Simulation summary

Formula  Space group  Theory  Unit-cell parameter a [Å]  Cell length c [Å]
AuCu₇Sn₈  No. 164  DFT (r2SCAN)  4.169  20.30